Crystal  Case  Theory  Remark  Result
clean W(110)  reaction MoCl5 → MoCl4* + Cl* at a full inhibitor layer of benzotriazole (bound by benzotriazole → C6H5N3*; 2.0 per nm²), surface cell area 1.48 nm², p = 10 Pa  transition-state theory on rev-vdW-DF2//r²SCAN+rVV10  not checked against measurements; an unconfirmed saddle; its electronic state is in doubt; the inhibitors move aside, over an unknown barrier; with estimated vibrations  base-10 logarithm of the per-site net rate in s⁻¹ at 250 °C, assuming no competing reactions 4.1; base-10 logarithm of the per-site net rate in s⁻¹ at 400 °C, assuming no competing reactions 4.1; base-10 logarithm of the per-site net rate in s⁻¹ at 550 °C, assuming no competing reactions 4.0
amorphous SiO2 with 4.1 OH per nm²  reaction O-H* + HfCp(NMe2)3 → O-Hf(C5H5)(NMe2)2* + HNMe2 (HfCp(NMe2)3 = (cyclopentadienyl)tris(dimethylamido)hafnium) at a full inhibitor layer of acetic acid (bound by AcOH + OH* → C2H3O2* + H2O; 3.4 per nm²), less one molecule per cell,, 1.45 nm² cell, gas at 10 Pa  transition-state theory on HSE06-D3(BJ)//r²SCAN+rVV10  not checked against measurements; from a constrained structure, not a true saddle; one patch of a glass that a learned potential made; the slab has a lower form; with estimated vibrations  base-10 logarithm of the per-site net rate in s⁻¹ at 150 °C, assuming no competing reactions -3.2; base-10 logarithm of the per-site net rate in s⁻¹ at 250 °C, assuming no competing reactions -3.6; base-10 logarithm of the per-site net rate in s⁻¹ at 350 °C, assuming no competing reactions -3.8
a-Si3N4 slab terminated by NH2 (4.3 nm⁻²) and NH (4.3 nm⁻²)  reaction N-H* + IMe → N* and (IMe·H)* (IMe = 1,3-dimethylimidazol-2-ylidene), surface cell area 1.16 nm², p = 10 Pa  transition-state theory on optB88-vdW//r²SCAN+rVV10  r2SCAN+rVV10 missed its lab check on sticking probabilities; its edge-sharing tetrahedra may be unusually reactive; one patch of a glass that a learned potential made; the product can fall back, so it assumes a further step that takes 1 s; the slab has a lower form  base-10 logarithm of the per-site net rate in s⁻¹ at 150 °C, assuming no competing reactions -6.6; base-10 logarithm of the per-site net rate in s⁻¹ at 250 °C, assuming no competing reactions -7.9; base-10 logarithm of the per-site net rate in s⁻¹ at 350 °C, assuming no competing reactions -8.8; base-10 logarithm of the per-site net rate in s⁻¹ at 450 °C, assuming no competing reactions -9.5
bare Cu(111)  reaction HfI4 → HfI3* + I* at a full inhibitor layer of acetic acid (bound by AcOH → C2H3O2* + ½ H2; 6.7 per nm²), less one molecule per cell,, 1.48 nm² cell, gas at 10 Pa  transition-state theory on rev-vdW-DF2//r²SCAN+rVV10  not checked against measurements; from a constrained structure, not a true saddle; the inhibitors move aside, over an unknown barrier; the top may be a constrained point on the way into the layer; with estimated vibrations  base-10 logarithm of the per-site net rate in s⁻¹ at 150 °C, assuming no competing reactions -4.2; base-10 logarithm of the per-site net rate in s⁻¹ at 250 °C, assuming no competing reactions -3.4; base-10 logarithm of the per-site net rate in s⁻¹ at 350 °C, assuming no competing reactions -2.8
bare TiN(100)  reaction [C4H12NSi]* + Mo(NMe2)4 → NMe2* + [C4H12NSi]Mo(NMe2)3* (Mo(NMe2)4 = tetrakis(dimethylamido)molybdenum) at a full inhibitor layer of bis(dimethylamino)dimethylsilane (bound by SiMe2(NMe2)2 → SiC4H12N* + C2H6N*; 1.1 per nm²), 1.78 nm² cell, gas at 10 Pa  transition-state theory on optB88-vdW//r²SCAN+rVV10  not checked against measurements; a higher saddle may lie on the way; from a constrained structure, not a true saddle; its electronic state is in doubt; with estimated vibrations  base-10 logarithm of the per-site net rate in s⁻¹ at 150 °C, assuming no competing reactions -46.8; base-10 logarithm of the per-site net rate in s⁻¹ at 250 °C, assuming no competing reactions -39.1; base-10 logarithm of the per-site net rate in s⁻¹ at 350 °C, assuming no competing reactions -33.9
bare Ru(0001)  reaction HfCp(NMe2)3 → C11H22HfN3* + H* (by C-H scission; HfCp(NMe2)3 = (cyclopentadienyl)tris(dimethylamido)hafnium) at a full inhibitor layer of acetic acid (bound by AcOH → C2H3O2* + ½ H2; 7.6 per nm²), less one molecule per cell,, 1.57 nm² cell, gas at 10 Pa  transition-state theory on optB88-vdW//r²SCAN+rVV10  not checked against measurements; a product has no bond to the surface, and might desorb; assumes that the H is carried off; with estimated vibrations  base-10 logarithm of the per-site net rate in s⁻¹ at 150 °C, assuming no competing reactions -13.2; base-10 logarithm of the per-site net rate in s⁻¹ at 250 °C, assuming no competing reactions -12.0; base-10 logarithm of the per-site net rate in s⁻¹ at 350 °C, assuming no competing reactions -11.2
amorphous Ta2O5 with 4.7 OH per nm², carrying the product of MoCl5 → MoCl4* + Cl* (with one of the surface's O pulled off it and onto the Mo in the product's settled form)  reaction MoOCl4* + H2 → MoHOCl3* + HCl, 1.27 nm² cell, gas at 10 Pa  transition-state theory on r²SCAN+rVV10  not checked against measurements; one patch of a glass that a learned potential made; the precursor's own reaction is doubtful; the reference surface relaxed to a lower form; the slab has a lower form  base-10 logarithm of the per-site net rate in s⁻¹ at 150 °C, assuming no competing reactions -10.4; base-10 logarithm of the per-site net rate in s⁻¹ at 250 °C, assuming no competing reactions -7.9; base-10 logarithm of the per-site net rate in s⁻¹ at 350 °C, assuming no competing reactions -6.2; base-10 logarithm of the per-site net rate in s⁻¹ at 450 °C, assuming no competing reactions -5.0
amorphous Al2O3 with 7.2 OH/nm²  reaction O-H* + MoF6 → O-MoF5* + HF at a full inhibitor layer of bis(dimethylamino)dimethylsilane (bound by SiMe2(NMe2)2 + H* → SiC4H12N* + C2H7N; 1.8 per nm²), surface cell area 1.11 nm², p = 10 Pa  transition-state theory on optB88-vdW//r²SCAN+rVV10  not checked against measurements; from a constrained structure, not a true saddle; one patch of a glass that a learned potential made; the slab has a lower form; the top may be a constrained point on the way into the layer; with estimated vibrations  base-10 logarithm of the per-site net rate in s⁻¹ at 250 °C, assuming no competing reactions 0.0; base-10 logarithm of the per-site net rate in s⁻¹ at 400 °C, assuming no competing reactions -0.1; base-10 logarithm of the per-site net rate in s⁻¹ at 550 °C, assuming no competing reactions -0.2
amorphous HfO2 with 6.7 OH/nm²  reaction HfCl4 → HfCl3* + Cl* at a full inhibitor layer of 3-hexyne (bound by hexyne + H* → C6H11*; 2.5 per nm²), surface cell area 1.19 nm², p = 10 Pa  transition-state theory on optB88-vdW//r²SCAN+rVV10  not checked against measurements; a lower path may exist; from a constrained structure, not a true saddle; includes a rearrangement of the surface; one patch of a glass that a learned potential made; the product can fall back, so it assumes a further step that takes 1 s; the top may be a constrained point on the way into the layer; with estimated vibrations  base-10 logarithm of the per-site net rate in s⁻¹ at 150 °C, assuming no competing reactions -5.0; base-10 logarithm of the per-site net rate in s⁻¹ at 250 °C, assuming no competing reactions -3.5; base-10 logarithm of the per-site net rate in s⁻¹ at 350 °C, assuming no competing reactions -4.9